Simulation summary

Task: estimate the r2SCAN+rVV10 result for triclinic SiH3Te in No. 2.
Answer: E_hull 51 meV/atom, cohesive energy (E_coh) 2.85 eV atom⁻¹, density ρ 2.87 g cm⁻³ and heat of formation with spin-orbit effects included 0.019 eV atom⁻¹

Task: estimate the hybrid DFT (HSE06) result for orthorhombic bismuth scandium osmium oxide (BiSc2OsO8) in No. 65.
Answer: theoretical minimum vertical gap between the valence and conduction bands 1.09 eV

Task: estimate the DFT (r2SCAN) result for orthorhombic cerium yttrium uranium oxide (CeY2UO8) in No. 47.
Answer: Bader partial charge averaged over Ce sites 2.40 e, Bader partial charge averaged over Y sites 2.27 e, Bader partial charge averaged over U sites 2.99 e and Bader partial charge averaged over O sites -1.24 e

Task: estimate the r2SCAN+U result for trigonal cesium lithium neptunium bromide (Cs3Li2NpBr9) in No. 164.
Answer: shortest Li–Br distance 2.48 Å, shortest Np–Br distance 2.77 Å and shortest Cs–Br distance 3.77 Å

Task: estimate the hybrid DFT (HSE06) result for K2Pa2O5F2 in I4/mmm.
Answer: theoretical minimum vertical gap between the valence and conduction bands 4.93 eV, theoretical electronic band gap E_g with SOC included 4.06 eV and theoretical E_g^dir (with SOC) 4.35 eV

Q: What does r2SCAN+rVV10 give for Fr2PuI6 in Fm-3m?
A: The Pu spin moment magnitude (with SOC) is 4.10 μB.

Q: What does r2SCAN+rVV10 give for tetragonal potassium calcium selenide (K8CaSe6) in No. 121?
A: The E_form is -1.37 eV atom⁻¹.

Q: What does DFT (r2SCAN) give for La2Cu15Ag2 in R-3m?
A: The resistivity–mean free path product along the worst axis is 19.1 ×10⁻¹⁶ Ω m².

Q: What does DFT (r2SCAN) give for La3IrPd2Sn3 in P-62m?
A: The average interband contribution to Im(ε) in the 800–2500 nm range is 17.

Task: estimate the r2SCAN+U shifted to the HSE06 gap result for orthorhombic CrUO4 (chromium uranate) in No. 60.
Answer: direct absorption edge (α = 1 μm⁻¹) 3.33 eV, theoretical absorption threshold measured from the band-gap energy 0.02 eV, direct absorption edge (α = 10 μm⁻¹) 3.46 eV, coefficient of direct absorption for 589 nm light 0.00 per μm and ideal solar cell efficiency for a 0.5 μm thick absorber with direct absorption only 2.1 %

Task: estimate the DFT (r2SCAN) result for orthorhombic Y-Pd-In compound Y2Pd2In in No. 71.
Answer: Y-4d N(E_F) per eV per Y atom 0.64, Pd-4d N(E_F) per eV per Pd atom 0.25, In-5s N(E_F) per eV per In atom 0.030 and In-5p N(E_F) per eV per In atom 0.79

Q: What does DFT (r2SCAN) give for MnRuPdAl in F-43m (remark: metallic, and in good metals electrons carry most of the heat)?
A: The B/G is 2.21, the longitudinal speed of sound is 5.85 km/s, the shear wave velocity is 3.10 km/s, the Debye sound velocity v_D is 3.47 km/s, the T_D is 430 K and the minimum lattice contribution to the thermal conductivity is 1.2 W/(m·K).